First-principles data

formula, symmetry, system, functional, net spin moment of the cell [μB], largest spin moment on one atom [μB]
NiMg₅O₆, C2/m, "V_{Mg} (q = 0) (site 1 of 3), 36-site supercell", r2SCAN, 4, 1.395